| crystal | space group | case | method | remark | result |
|---|---|---|---|---|---|
| NaBi₃O₄Br₂ | Amm2, #38 | (110) surface, d_slab = 5.9 Å | HSE06 | - | ionization potential 5.5 eV |
| ZnMoN₂ | P6₃mc, #186 | (112̄0) surface, d_slab = 4.3 Å | r²SCAN | - | electron affinity 4.6 eV |
| CdGeO₃ perovskite | - | - | r2SCAN+D3(BJ)-ATM | - | formation energy -1.6 eV/atom |
| TlSbF₆ | C2/m, #12 | (100) surface, d_slab = 15.3 Å | LDA | doubtful: it includes the strain energy of another functional's geometry | surface energy 0.1 J/m2 |
| HfSe | I41md | Pb substituting for Hf, 1 in 18 | HSE06 | doubtful: it includes the strain energy of another functional's geometry | substitution energy 4.2 eV |
| Y₅Ru₂O₁₂ | C2/m, #12 | - | HSE06 | doubtful: it includes the strain energy of another functional's geometry | formation energy -2.9 eV/atom |
| Cs₂NaMnH₆ | P3̄m1, #164 | - | HSE06 | doubtful | theoretical widest gap near the Fermi level 2.463 eV |
| YIn₅O₉ | Cm, #8 | - | SevenNet-l3i5 (machine-learned potential) | - | volume 13 Å³/atom |
| NaLa₂FeO₆ | R3̄, #148 | neutral H at an interstitial site (Hᵢ), 30-atom host supercell, chemical potentials taken from the elemental phases | r²SCAN | - | formation energy -0.1 eV |
| CaPd₄Ge₂ | P4₂/mnm, #136 | - | HSE06 | doubtful: it includes the strain energy of another functional's geometry | formation energy -0.8 eV/atom |
| BaMn2Ge2 | I4/mmm | - | PBEsol+DMFT | - | largest lasting moment of a d shell in the paramagnet 2.480 μB; largest instantaneous moment of a d shell 2.958 μB |
| Ti₅TaRu₆ | Immm, #71 | (001) surface, d_slab = 19.5 Å | PBEsol | - | surface energy 2.7 J/m2 |
| TiNbCN | I4₁md, #109 | Sb substituting for Nb (Sb(Nb)), substitution level 1/8 | HSE06 | - | substitution energy 6.8 eV |
| Ta₂RuN₃ | P6̄2m, #189 | - | HSE06 | - | theoretical band gap 0.0 eV |
| CeH₂P₂O₆ | - | 2D sheet | PBEsol | - | ionization potential 6.7 eV |
| SrAu₂Zn₂ | I4/mmm, #139 | Cd substituting for Zn (Cd(Zn)), x_Cd = 25% | r²SCAN | - | lattice constant a 4.304 Å; lattice constant c 11.93 Å; mean distance from the doped site to its 4 nearest neighbours 2.762 Å; change in volume per atom 3.627 % |